First-principles data

| formula | space group | functional | k_film(193 nm) | optical constant n of the film at a wavelength of 193 nm |
|---|---|---|---|---|
| BiZn4Sb7O16 | No. 6 | r2SCAN+rVV10 with the gap of HSE06, with independent particles | 1.15 | 2.03 |
| As2O2S | P1 | r2SCAN+rVV10 with the gap of HSE06, with independent particles | 1.19 | 2.20 |
| BiSb3Te6 | No. 166 | r2SCAN+rVV10 with the gap of HSE06, with independent particles | 1.16 | 1.25 |
| CdZn2TeIBr3 | No. 20 | r2SCAN with the gap of HSE06, with independent particles | 1.18 | 2.30 |